Computed values

MgZn4S5 (R3m), (11-20) surface, 5.8 Å film by LDA → IP 6.20 eV
Sr$_2$ZrSnO$_6$ (100) surface (P4/mbm), thickness t = 8.7 Å by PBE → IP 5.92 eV
α-PbO2-type GeO$_2$ (100) surface, thickness t = 6.5 Å by PBEsol → IP 8.44 eV
MoS$_2$, 2D form by HSE06 → IP 6.36 eV
In$_4$GaPAs$_4$ (100) surface (I$\bar{4}$m2), thickness t = 8.4 Å by PBEsol → IP 4.93 eV
thortveitite-type In$_2$Si$_2$O$_7$ (110) surface, thickness t = 15.4 Å by PBE+D3(BJ) → IP 7.38 eV
Pt$_3$S$_2$Se$_4$ (C2/m), 2D form, 2L by rev-vdW-DF2 → IP 5.36 eV
PbCdTe$_2$ (11$\bar{2}$0) surface (R$\bar{3}$m), thickness t = 8.8 Å by PBEsol → IP 4.74 eV